Calculations on vanadium (V, which isn't a vacancy) on Al's site in α-Al2O3 (space group R-3c) (charge +1, spin 1/2, about C1 symmetry, nucleus: O with 3 Al at 1.87 to 2.00 Å and 1 V at 1.91 Å, 1.91 Å from the atom with the most spin) with DFT-HSE06 yield an isotropic ¹⁷O hyperfine coupling a of 1.47 MHz, an axial ¹⁷O hyperfine coupling b (A∥ = a + 2b) of -6.09 MHz, a quadrupole coupling eQVzz/h of ¹⁷O of 2.96 MHz, a field-gradient asymmetry η of 0.65, a net spin on the atom (in its Voronoi cell) of 0.027 electrons and a net p spin on the atom (in its PAW sphere) of 0.012 electrons.
With r2SCAN on HSE06 geometries, we obtain for the point defect Os$_\text{Zr}$ in monoclinic ZrO$_2$ (charge +3, spin 1/2, about C1 symmetry, nucleus: O with 1 Os at 2.11 Å, 3 Zr at 2.22 to 2.35 Å and 2 O at 2.34 to 2.39 Å, 2.11 Å from the atom with the most spin) (remark: in a test radical the isotropic part was over 25% off the all-electron value) an isotropic ¹⁷O hyperfine coupling a of 0.58 MHz and an axial ¹⁷O hyperfine coupling b (A∥ = a + 2b) of 2.20 MHz.
Calculations on the Ga$_\text{Hf}$-N$_\text{O}$ complex in HfZrO$_4$ (space group Pc) (polar orthorhombic phase, Hf and Zr in alternate (001) planes, charge -1, spin 1/2, on the O site with 2 Hf and 1 Zr at a mean 2.11 Å, about C1 symmetry, nucleus: O with 2 Hf at 2.03 to 2.16 Å and 1 Zr at 2.16 Å, 2.68 Å from the atom with the most spin) with PBEsol on HSE06 geometries (remark: this charge is never the stable one) yield an isotropic ¹⁷O hyperfine coupling a of -13.0 MHz, an axial ¹⁷O hyperfine coupling b (A∥ = a + 2b) of -9.83 MHz, a quadrupole coupling eQVzz/h of ¹⁷O of 1.38 MHz and a net spin on the atom (in its Voronoi cell) of 0.061 electrons.
Calculations on Al on Y's site next to Al on Y's site in cubic Y2O3 (space group Ia-3) (charge +1, spin 1/2, on the Y site with 6 O at a mean 2.28 Å and the Y site with 6 O at a mean 2.28 Å, about C1 symmetry, nucleus: O with 1 Al at 1.97 Å and 2 Y at 2.50 to 2.52 Å, with the most spin) with PBEsol on HSE06 geometries (remark: a lower, rearranged state exists) yield an isotropic ¹⁷O hyperfine coupling a of -26.1 MHz, an axial ¹⁷O hyperfine coupling b (A∥ = a + 2b) of -94.1 MHz, a quadrupole coupling eQVzz/h of ¹⁷O of -9.64 MHz and a net spin on the atom (in its Voronoi cell) of 0.639 electrons.
Calculations on the Hf$_\text{In}$-F$_\text{i}$ complex in bixbyite In$_2$O$_3$ (space group Ia-3) (charge +1, spin 1/2, on the In site with 6 O at a mean 2.19 Å, about C1 symmetry, nucleus: O with 1 Hf at 2.12 Å, 2 In at 2.13 to 2.34 Å and 1 F at 2.23 Å, with the most spin) with r2SCAN on HSE06 geometries (remark: a lower, rearranged state exists; in a test radical the isotropic part was over 25% off the all-electron value) yield an isotropic ¹⁷O hyperfine coupling a of -99.1 MHz and an axial ¹⁷O hyperfine coupling b (A∥ = a + 2b) of -118 MHz.
Calculations on the point defect Ir$_\text{Zn}$ in wurtzite ZnO (space group P6$_3$mc) (charge 0, spin 3/2, about C3v symmetry, nucleus: O with 4 Zn at 1.97 to 1.98 Å, 3.31 Å from the atom with the most spin) with DFT-HSE06 yield an isotropic ¹⁷O hyperfine coupling a of -1.84 MHz, an axial ¹⁷O hyperfine coupling b (A∥ = a + 2b) of -0.44 MHz, a quadrupole coupling eQVzz/h of ¹⁷O of 0.17 MHz, a field-gradient asymmetry η of 0.00, a net spin on the atom (in its Voronoi cell) of 0.010 electrons and a net s spin on the atom (in its PAW sphere) of 0.001 electrons.
With DD-PBE0 on HSE06 geometries, we obtain for the point defect Be$_\text{Si}$ in alpha-quartz SiO$_2$ (space group P3$_2$21) (charge -1, spin 1/2, about C1 symmetry, nucleus: O with 2 Si at 1.61 to 1.62 Å, 2.66 Å from the atom with the most spin) an isotropic ¹⁷O hyperfine coupling a of -7.31 MHz, an axial ¹⁷O hyperfine coupling b (A∥ = a + 2b) of -1.78 MHz, a quadrupole coupling eQVzz/h of ¹⁷O of -5.68 MHz and a net spin on the atom (in its Voronoi cell) of 0.009 electrons.
With r2SCAN on HSE06 geometries, we obtain for the Al$_\text{Hf}$-Si$_\text{Hf}$ complex in o-HfO$_2$ (space group Pca2$_1$) (charge 0, spin 1/2, about C1 symmetry, nucleus: O with 1 Si at 1.66 Å and 2 Hf at 2.19 to 2.34 Å, 2.57 Å from the atom with the most spin) (remark: a lower, rearranged state exists; the electron may be partly the host's own; in a test radical the isotropic part was over 25% off the all-electron value) an isotropic ¹⁷O hyperfine coupling a of -19.0 MHz and an axial ¹⁷O hyperfine coupling b (A∥ = a + 2b) of -12.7 MHz.